Simulation summary

formula  space group  functional  E_f [eV/atom]  experimental value
Li₆NCl₃  R3m, no. 160  r2SCANh  -1.41  -
La₂CoVO₆  P2₁/c, no. 14  r2SCAN+U  -3.00  -
NiAl₂S₄  P-3m1, no. 164  r²SCAN  -1.03  -
BaWO₄  I4₁/amd, no. 141  PBE  -2.67  BaWO4 (I41/a): formation enthalpy = -407.7 kcal/mol, or -2.947 eV/atom (298 K)
Y₄Mg₂Se₃S₅  R3m, no. 160  r²SCAN  -2.10  -
Lu3SnN  Pm-3m  PBE  -0.97  -
CaMnO₂  Fd-3m, no. 227  r2SCAN+rVV10  -2.57  -
WMnFe  Imma, no. 74  r²SCAN  0.16  -
NaZr2VF11  C2/m  r2SCAN+U  -3.74  -
LiAgF₃  Pnma, no. 62  r²SCAN  -2.00  -
Ti3Re3Si2B  Pm  r²SCAN  -0.73  -
LuRuO4  Cm  r²SCAN  -2.18  -
Ca₄P₂Te  R-3m, no. 166  HSE06  -1.40  -
FrTlI₂Br₂  C2/c, no. 15  r2SCAN+rVV10  -0.94  -
K2NiF4-type Rb2MgF4  I4/mmm  r2SCAN+rVV10  -3.43  -
Ni₃FeO₄  Cmmm, no. 65  r2SCAN+U  -1.26  -
WIr₃  Pm-3m, no. 221  r²SCAN  -0.29  -
TaCo  Pm-3m  r²SCAN  -0.21  -
BiTiS2  P63/mmc  r²SCAN  -1.09  -
Cs2(OH)I  P21/m  r2SCAN+rVV10  -1.58  -
LuCoO₃  Cmcm, no. 63  r2SCAN+U  -2.52  -
NaNbO₂  P6₃/mmc, no. 194  r2SCANh  -2.48  -
Mn₂NiAuSb₂  P-4m2, no. 115  r²SCAN  -0.30  -
La₂Be₂I  P6₃/mmc, no. 194  PBE  -0.42  -
FeAs₂  Pnnm, no. 58  r²SCAN  -0.13  formation enthalpy = -44 kJ/mol (orthorhombic)
TaReRu₂  Fm-3m, no. 225  r²SCAN  0.13  -
Mg(SO3F)2·2H2O  P21/c  r2SCAN+rVV10  -1.68  -
SeBr  R-3  r2SCAN+D4  0.02  -
TlGaSe₂  I4/mcm, no. 140  HSE06  -0.66  -
LaPtCuGe₂  P4/nmm, no. 129  PBE  -0.77  -
FeScBr  P4/nmm, no. 129  r2SCAN+rVV10  -0.71  -
spinel MnFe₂O₄  Fd-3m, no. 227  r2SCAN+rVV10  -1.83  formation enthalpy = -1229 kJ/mol (298 K)